Calculated properties

2H-GaS, at 300 K by r2SCAN+rVV10 → median phonon group velocity (heat-carrying modes, minimum-κ direction) 1.5 km/s, κ-weighted median phonon lifetime for transport along the least conductive direction 73 ps
orthorhombic GeSbS [Pnna], at 300 K by r2SCAN+rVV10 → phononic part of the thermal conductivity 2.4 W/mK, isotope-pure lattice thermal conductivity (LTC) 2.5 W/mK, phonon thermal conductivity κ$_{ph}$ in grains of size 100 nm 1.4 W/mK, thermal diffusivity α (lattice only) 1.8 mm²/s, C$_V$/V 1.32 MJ/(m³ K), heat-capacity-weighted anharmonic linewidth (% of frequency) 1.1
orthorhombic Al(OH)$_3$ [P2$_1$2$_1$2$_1$] by r²SCAN → static relative permittivity 6; vs experiment: Al(OH)3 (gibbsite, P21/c): static permittivity = 7 (powder, commercial filler grade)
B-type Er$_2$SiO$_5$ by r²SCAN → ε$_∞$ 3.30, ε$_0$ − ε$_∞$ 7.42, refr. index 1.82, refractive index anisotropy (Δn) 0.026, sub-gap reflectivity R 0.084, electronic polarizability 10.7 Å³ per formula unit; vs experiment: refractive index = 1.825 (at 589 nm, greatest principal value)